Calculated properties

Formula; Symmetry; System; Method; Remark; Surface energy [J/m²]
B2AsP (100); Pna2_1; -; r2SCAN+rVV10; -; 1.6
Rb2CdO2; Pbcn; (100) surface; r2SCAN+rVV10; -; 0.5
gadolinium pyrogermanate (001); P4_12_12; -; r²SCAN; -; 1.1
W4Ti14B4C17 (10-13); P-3m1; -; r²SCAN; -; 3.0
CuGeSbTe (0001); P3m1; -; r2SCAN+rVV10; -; 0.5
Ca3SiO; Pnma; (121) surface; r²SCAN; -; 0.9
half-Heusler RuNbSb (331); F-43m; -; r²SCAN; may be polar; 2.1
HfNiLa2O6 (11-2); P2_1/c; -; r2SCAN+U; -; 1.3